Computed values

HISS predicts that O at an interstitial site near the interface between (1-100)-oriented 4H-SiC and its SiO₂ overlayer (1.8 Å from interface 2 inside 4H-SiC, 1 C + 1 Si bonds in charge state +2, 3 Si bonds in charge state -2) (remark: one site in one model; one charge is only metastable; includes a wider rearrangement of the stack; the defect moves or rebonds away from this site; the same calculation in HSE06 missed its lab check) has a Fermi level above the 4H-SiC VBM at which charge states +2 and 0 have equal formation energy of -0.27 eV, a Fermi level above the 4H-SiC VBM at which charge states +1 and 0 have equal formation energy of -0.09 eV, a Fermi level above the 4H-SiC VBM at which charge states 0 and -1 have equal formation energy of 5.49 eV and a Fermi level above the 4H-SiC VBM at which charge states 0 and -2 have equal formation energy of 3.99 eV.